Simulation summary

Q: What does rev-vdW-DF2 give for IrAl(110) slab with Al/Ir termination and a CN adsorbate layer (A = 1.02 nm²) (remark: not checked against measurements)?
A: The average formation energy ΔE_form per adsorbed species at 7.8 adsorbates/nm², with gaseous CH₄, NH₃ and H₂ as references is 2.37 eV and the average formation energy ΔE_form per adsorbed species at 11.7 adsorbates/nm², with gaseous CH₄, NH₃ and H₂ as references is 2.97 eV.

Task: estimate the r²SCAN+rVV10//rev-vdW-DF2 result for NH/Mo(111) (A = 1.2 nm²).
Answer: mean formation energy per adsorbate at 0.8 per nm², against NH₃(g) and H₂(g) -0.94 eV, mean formation energy per adsorbate at 3.3 per nm², against NH₃(g) and H₂(g) -1.06 eV, mean formation energy per adsorbate at 5.8 per nm², against NH₃(g) and H₂(g) -0.93 eV and mean formation energy per adsorbate at 7.5 per nm², against NH₃(g) and H₂(g) -0.88 eV

Task: estimate the optB88-vdW//rev-vdW-DF2 result for Cp/Si-terminated Mo₃Si(110) (A = 1.35 nm²) (remark: not checked against measurements).
Answer: mean formation energy per adsorbate at 5.2 per nm², against CH₄(g) and H₂(g) 5.82 eV and mean formation energy per adsorbate at 5.9 per nm², against CH₄(g) and H₂(g) 6.02 eV

Task: estimate the optB88-vdW//rev-vdW-DF2 result for an adlayer of HfCp on Si-terminated HfSi(210) (axes b < c < a) (A = 1.07 nm²) (remark: not checked against measurements; a forced packing, past saturation).
Answer: mean formation energy per adsorbate at 5.6 per nm², against Hf(s), CH₄(g) and H₂(g) 5.29 eV